Compound; Space group; Case; Theory; Remark; Result
rhombohedral In5Al2As4P3; R3m; +6.75% shear deformation between [1-100] and [0001]; PET-MAD-S 1.6 (machine-learned potential); -; "energy relative to the unstrained structure 10.56 meV per atom; shear stress 1.956 GPa"
cubic Zn6HfO8; Fm-3m; -; HLE16; -; "mean electronic dielectric constant ε∞ 3.828; long-wavelength refractive index n∞ averaged over polarisation directions 1.957; birefringence (ne − no) 0.000"
tetragonal Cu4P; I4/m; -; HSE12; -; electronic density of states near the Fermi level (within about 0.2 eV) 0.202 states/eV per atom
monoclinic Mg2CoZn2Cd; C2/m; -; DFT-r2SCAN; -; "electronic density of states near the Fermi level (within about 0.2 eV) 0.323 states/eV per atom; degree of spin polarisation around EF -35.52 %; largest single-site spin moment (m_max) 1.569 μB"
orthorhombic ZnLa2; Cmcm; -; DFT-PBEsol; -; heat of formation -0.16 eV atom⁻¹
pyrite PtN2; -; biaxial ε∥ = +1.6%, (001) plane; DFT-r2SCAN; -; volume 9.6 Å³ per atom
rhombohedral Ti2InB6; R-3m; -; RPA@r²SCAN; -; heat of formation -0.38 eV atom⁻¹
tetragonal TiV2Ga4; I4/mmm; -; SevenNet-l3i5 (machine-learned potential); without LO-TO splitting; maximum zone-center phonon frequency (no LO-TO splitting) 360 cm⁻¹
tetragonal Zr2Pt2GaSb; I-42d; at 4 GPa; SCAN0; -; calculated bandgap 2.31 eV
ScSbO4; Cmmm; on the lattice of ScBiO4; DSH; -; calculated bandgap 3.74 eV
trigonal GaB2P3; P3m1; biaxial ε∥ = +0.8%, (0001) plane; TM; -; volume 14.3 Å³ per atom
cubic ordered Mg1.25Cd0.75C; P-43m; -; DFT-HSE06; doubtful: the cell and its end members may not have kept one structure; energy relative to the composition-weighted average of Mg2C and Cd2C in their Fm-3m forms -29.90 meV per atom
tetragonal ordered BeS0.5Se0.5; P-4m2; biaxial ε∥ = -1%, (100) plane; DFT-PBEsol; -; "minimum optical phonon frequency ω_min at the Γ point (imaginary modes negative) 178.7 cm⁻¹; mean phonon thermal conductivity κph at a temperature of 300 K 95.17 W/mK; lattice thermal conductivity κ⊥ (normal to c) at 300 K 105.8 W/mK; κL along the c axis at 300 K 73.97 W/mK; κl,avg (300 K, no isotope scattering) 132.3 W/mK"
tetragonal BeZnSn2N4; I-4; -; optPBE-vdW; -; calculated direct band gap 0.520 eV
cubic MnFeNiGa; F-43m; at 2.5 GPa; DFT-HSE06; doubtful: the run may have ended in a false, metastable or unconverged electronic or spin state; largest single-site spin moment (m_max) 3.925 μB
trigonal Cr2Fe; P-3m1; at 2.5 GPa; SevenNet-l3i5 (machine-learned potential); -; volume 11.2 Å³ per atom